Computed values

Q: What does PBEsol give for GaN in R3m (+0.8% biaxial strain in the (0001) plane)?
A: The energy difference ΔE with respect to the unstrained lattice is 1.941 meV per atom and the half-trace of the in-plane stress tensor (compression negative) is 3.375 GPa.

Task: estimate the revTPSS result for PtCu3 in P63/mmc.
Answer: N(E) within ~0.2 eV of EF 0.370 states/eV per atom

Q: What does PET-OMAD-S (machine-learned potential) give for NbInGa in Cmcm?
A: The lowest q = 0 optical phonon frequency ν_opt (minus sign if imaginary) is 73.80 cm⁻¹.

Task: estimate the rVV10 result for GeSb2S4 in R-3m (-2% (0001) biaxial strain) (remark: without LO-TO splitting).
Answer: highest optical phonon frequency at Γ 285 cm⁻¹

Task: estimate the HSE06 result for CdZn3TeSSe2 in Amm2.
Answer: theoretical energy gap 0.95 eV

Task: estimate the PBEsol result for TiWCu in P4/nmm (+3.6% biaxial strain in the (110) plane).
Answer: electron-phonon coupling strength λ 0.324 and mean free path of electrons at 300 K 8.220 nm

Q: What does r2SCAN+rVV10 give for Zr3TiP2Te4 in Pm (on the lattice of Zr3TiP2Se4)?
A: The N(E) within ~0.2 eV of EF is 0.400 states/eV per atom.

Q: What does PBEsol give for Mg3Y2Zr in P4/mmm?
A: The intrinsic resistivity at 300 K is 105.7 μΩ·cm.